Calculated properties

crystal	space group	system	method	remark	result
monoclinic zirconium(IV) oxide	P2_1/c, no. 14	copper-on-zirconium substitution (Cu_Zr), charge -2, spin 1/2, about C1 symmetry, nucleus: Zr with 7 O at 2.01 to 2.31 Å, 3.6 Å from the atom with the most spin	r²SCAN on HSE06 geometries	hardly checked against measurements for such a metal; the isotropic part lacks core polarization; in a test radical the isotropic part was over 25% off the all-electron value	Zr-91 spin-dipolar hyperfine constant A_dip (A∥ = A_iso + 2A_dip) -0.86 MHz
ZrO2:(Y,Ta) in the polar Pca2₁ phase, on 12.5% and 12.5% of cation sites respectively	-	at zero stress, one Zr24Y4Ta4O64 SQS realization, spatially uniform switching, roles of polar and spacer layers exchanged	r²SCAN+rVV10	not checked against measurements; another path to the same state is lower	ferroelectric switching energy barrier 78.9 meV per formula unit